Simulation summary

Task: estimate the r2SCAN+rVV10 result for rhombohedral indium telluride In3Te in R-3m.
Answer: average volume per atom 28.8 A^3/atom

Q: What does r2SCAN+rVV10 give for rhombohedral Tc3Mo3NaTe3Se5 in R3?
A: The average volume per atom is 22.2 A^3/atom.